compound	space group	case	method	result
NbLi₄O₄	I4/m	+3% uniaxial deformation along [100], cell otherwise fixed	PBEsol	energy difference ΔE with respect to the unstrained lattice 2.931 meV per atom; σ (uniaxial, tension positive) 3.502 GPa
HgAs₂O₆	P-31m	+2.25% biaxial strain in (0001), no Poisson relaxation	PBE	energy difference ΔE with respect to the unstrained lattice 13.96 meV per atom; average in-plane normal stress (+ tensile, − compressive) 7.956 GPa
TiSnBa₂O₆	P4/mmm	+1% uniaxial deformation along [100], cell otherwise fixed	PBE	energy difference ΔE with respect to the unstrained lattice 1.046 meV per atom; σ (uniaxial, tension positive) 2.341 GPa
Al₃Ga₃NAs₅	Pm	uniaxially strained by -2.4% along [001]	GFN1-xTB (tight binding)	energy difference ΔE with respect to the unstrained lattice 3.555 meV per atom; σ (uniaxial, tension positive) -2.320 GPa